First-principles data

At the HISS level, Hf-site Rh in m-HfO2 (net spin 3 μB at charge +2 and 2 μB at charge +1) (remark: the same atoms are lower as another defect; the spin is unsure) shows a mass-weighted displacement ΔQ between charge states +2 and +1 of 3.24 amu^½ Å and a largest atomic displacement between the +2 and +1 charge states of 0.14 Å.